According to derived from Berry phases for the Born charges (r2SCAN+U), Ba2VO4 (P21/c) has a largest principal Born charge of V of 4.08 e. According to derived from Berry phases for the Born charges (r2SCAN+U), HfVO4 (P2/c) has a largest principal Born charge of V of 5.49 e.